Calculated properties

formula	space group	method	result
Pd4Au3Ga2	C2/m	r2SCAN	unscreened Drude plasma frequency ħω_p 5.96 eV; smallest principal Drude plasma energy ħω_p 4.19 eV; negative of the ratio of the real to the imaginary part of the permittivity at 633 nm 0.65; fraction of incident sunlight absorbed by an opaque specimen 34 %; daylight transmittance of a 10 nm film 35 %; spectral extent of optical hyperbolicity 0.00 eV
In3Sr2	No. 43	r2SCAN	unscreened Drude plasma frequency ħω_p 2.75 eV; smallest principal Drude plasma energy ħω_p 2.33 eV; first (lowest) plasmon energy 10.62 eV; negative of the ratio of the real to the imaginary part of the permittivity at 633 nm 0.48; fraction of incident sunlight absorbed by an opaque specimen 39 %; daylight transmittance of a 10 nm film 30 %
CHfSnTi2	No. 123	r2SCAN	unscreened Drude plasma frequency ħω_p 1.75 eV; first (lowest) plasmon energy 16.36 eV; fraction of incident sunlight absorbed by an opaque specimen 50 %; daylight transmittance of a 10 nm film 23 %; average interband contribution to Im(ε) in the 800–2500 nm range 32
YPtSi	P-6m2	r2SCAN	unscreened Drude plasma frequency ħω_p 5.40 eV; smallest principal Drude plasma energy ħω_p 4.50 eV; first (lowest) plasmon energy 3.00 eV; spectral width of the transmission window above the plasmon 0.00 eV; negative of the ratio of the real to the imaginary part of the permittivity at 633 nm 0.85; fraction of incident sunlight absorbed by an opaque specimen 41 %
GaSnY	No. 156	r2SCAN	unscreened Drude plasma frequency ħω_p 1.55 eV; first (lowest) plasmon energy 13.90 eV; fraction of incident sunlight absorbed by an opaque specimen 46 %; daylight transmittance of a 10 nm film 22 %; spectral extent of optical hyperbolicity 0.00 eV; average interband contribution to Im(ε) in the 800–2500 nm range 33
AuLa2Pd	No. 38	r2SCAN	unscreened Drude plasma frequency ħω_p 4.29 eV; smallest principal Drude plasma energy ħω_p 3.98 eV; first (lowest) plasmon energy 11.44 eV; negative of the ratio of the real to the imaginary part of the permittivity at 633 nm 0.23; fraction of incident sunlight absorbed by an opaque specimen 42 %; daylight transmittance of a 10 nm film 37 %
CuPt9Sb2	No. 123	r2SCAN	unscreened Drude plasma frequency ħω_p 2.47 eV; smallest principal Drude plasma energy ħω_p 2.17 eV; first (lowest) plasmon energy 19.83 eV; fraction of incident sunlight absorbed by an opaque specimen 38 %; daylight transmittance of a 10 nm film 13 %; spectral extent of optical hyperbolicity 0.00 eV
TaPt12Al3	P4/mmm	r2SCAN	unscreened Drude plasma frequency ħω_p 2.89 eV; smallest principal Drude plasma energy ħω_p 2.60 eV; fraction of incident sunlight absorbed by an opaque specimen 42 %; daylight transmittance of a 10 nm film 11 %; spectral extent of optical hyperbolicity 0.00 eV; average interband contribution to Im(ε) in the 800–2500 nm range 27
Cu5Pd4Pt	No. 123	r2SCAN	unscreened Drude plasma frequency ħω_p 5.78 eV; smallest principal Drude plasma energy ħω_p 5.46 eV; negative of the ratio of the real to the imaginary part of the permittivity at 633 nm 0.40; fraction of incident sunlight absorbed by an opaque specimen 35 %; daylight transmittance of a 10 nm film 25 %; spectral extent of optical hyperbolicity 0.00 eV
Ti5Ni4Ru	P4/mmm	r2SCAN	unscreened Drude plasma frequency ħω_p 4.55 eV; smallest principal Drude plasma energy ħω_p 3.48 eV; first (lowest) plasmon energy 14.62 eV; fraction of incident sunlight absorbed by an opaque specimen 44 %; daylight transmittance of a 10 nm film 29 %; spectral extent of optical hyperbolicity 0.00 eV
GaGeMg2	No. 11	r2SCAN	unscreened Drude plasma frequency ħω_p 4.92 eV; smallest principal Drude plasma energy ħω_p 3.85 eV; first (lowest) plasmon energy 14.02 eV; fraction of incident sunlight absorbed by an opaque specimen 46 %; daylight transmittance of a 10 nm film 14 %; spectral extent of optical hyperbolicity 0.10 eV
La2NiSr	No. 160	r2SCAN	unscreened Drude plasma frequency ħω_p 2.38 eV; smallest principal Drude plasma energy ħω_p 2.07 eV; first (lowest) plasmon energy 9.13 eV; negative of the ratio of the real to the imaginary part of the permittivity at 633 nm 0.45; fraction of incident sunlight absorbed by an opaque specimen 43 %; daylight transmittance of a 10 nm film 40 %
BHfRhRu2	No. 123	r2SCAN	unscreened Drude plasma frequency ħω_p 3.99 eV; smallest principal Drude plasma energy ħω_p 3.33 eV; first (lowest) plasmon energy 13.47 eV; fraction of incident sunlight absorbed by an opaque specimen 51 %; daylight transmittance of a 10 nm film 24 %; spectral extent of optical hyperbolicity 0.00 eV
Y3Ir2Si4	C2/m	r2SCAN	unscreened Drude plasma frequency ħω_p 3.82 eV; smallest principal Drude plasma energy ħω_p 2.23 eV; first (lowest) plasmon energy 16.35 eV; negative of the ratio of the real to the imaginary part of the permittivity at 633 nm 0.16; fraction of incident sunlight absorbed by an opaque specimen 47 %; daylight transmittance of a 10 nm film 38 %
Ga2RhSc3	No. 123	r2SCAN	unscreened Drude plasma frequency ħω_p 3.95 eV; smallest principal Drude plasma energy ħω_p 3.59 eV; first (lowest) plasmon energy 14.09 eV; negative of the ratio of the real to the imaginary part of the permittivity at 633 nm 0.07; fraction of incident sunlight absorbed by an opaque specimen 44 %; daylight transmittance of a 10 nm film 23 %
HfTiAs2	P63mc	r2SCAN	unscreened Drude plasma frequency ħω_p 2.63 eV; smallest principal Drude plasma energy ħω_p 2.01 eV; first (lowest) plasmon energy 19.32 eV; fraction of incident sunlight absorbed by an opaque specimen 47 %; daylight transmittance of a 10 nm film 31 %; spectral extent of optical hyperbolicity 0.00 eV
Ga3Ir2La3	No. 12	r2SCAN	unscreened Drude plasma frequency ħω_p 3.10 eV; smallest principal Drude plasma energy ħω_p 2.75 eV; first (lowest) plasmon energy 12.77 eV; negative of the ratio of the real to the imaginary part of the permittivity at 633 nm 0.05; fraction of incident sunlight absorbed by an opaque specimen 44 %; daylight transmittance of a 10 nm film 24 %
GaPt6Sn	No. 121	r2SCAN	unscreened Drude plasma frequency ħω_p 2.89 eV; first (lowest) plasmon energy 22.88 eV; fraction of incident sunlight absorbed by an opaque specimen 41 %; daylight transmittance of a 10 nm film 10 %; spectral extent of optical hyperbolicity 0.00 eV; average interband contribution to Im(ε) in the 800–2500 nm range 25
Ca4PtCu3	Pmm2	r2SCAN	unscreened Drude plasma frequency ħω_p 4.07 eV; smallest principal Drude plasma energy ħω_p 2.83 eV; first (lowest) plasmon energy 7.34 eV; negative of the ratio of the real to the imaginary part of the permittivity at 633 nm 0.43; fraction of incident sunlight absorbed by an opaque specimen 40 %; daylight transmittance of a 10 nm film 39 %
Mn4P2Zr	No. 136	r2SCAN	unscreened Drude plasma frequency ħω_p 2.09 eV; smallest principal Drude plasma energy ħω_p 1.95 eV; first (lowest) plasmon energy 20.40 eV; fraction of incident sunlight absorbed by an opaque specimen 45 %; daylight transmittance of a 10 nm film 21 %; spectral extent of optical hyperbolicity 0.00 eV
AgGa6Sr	No. 123	r2SCAN	unscreened Drude plasma frequency ħω_p 5.34 eV; smallest principal Drude plasma energy ħω_p 3.60 eV; first (lowest) plasmon energy 13.43 eV; negative of the ratio of the real to the imaginary part of the permittivity at 633 nm 0.22; fraction of incident sunlight absorbed by an opaque specimen 33 %; daylight transmittance of a 10 nm film 22 %
Pr2Ir3Ge5	Ibam	r2SCAN	unscreened Drude plasma frequency ħω_p 2.53 eV; smallest principal Drude plasma energy ħω_p 2.41 eV; first (lowest) plasmon energy 16.97 eV; fraction of incident sunlight absorbed by an opaque specimen 51 %; daylight transmittance of a 10 nm film 30 %; spectral extent of optical hyperbolicity 0.00 eV
Cu2La3Si4Zn2	No. 71	r2SCAN	unscreened Drude plasma frequency ħω_p 2.84 eV; smallest principal Drude plasma energy ħω_p 2.31 eV; first (lowest) plasmon energy 13.88 eV; fraction of incident sunlight absorbed by an opaque specimen 49 %; daylight transmittance of a 10 nm film 22 %; spectral extent of optical hyperbolicity 0.00 eV
AuPd5Zn6	No. 65	r2SCAN	unscreened Drude plasma frequency ħω_p 7.18 eV; smallest principal Drude plasma energy ħω_p 6.17 eV; negative of the ratio of the real to the imaginary part of the permittivity at 633 nm 0.98; fraction of incident sunlight absorbed by an opaque specimen 30 %; daylight transmittance of a 10 nm film 43 %; spectral extent of optical hyperbolicity 0.00 eV